First-principles data

AlF3 (amorphous), reaction Al* + 3 F* + 3 H2(g) → Al vacancy + AlH3(g) + 3 HF(g) at a top Al atom (originally bonded to 5 F), surface unit cell of 1.39 nm² | RPBE//r2SCAN+rVV10 (remark: r2SCAN+rVV10 missed its lab check on which materials etch; one site of one small amorphous model) | overall energy of reaction per atom etched 7.23 eV